Calculated properties

* Rb6H5Cl in C2/m, #12: r2SCAN+rVV10 energy offset between the first and second valence bands 0.05 eV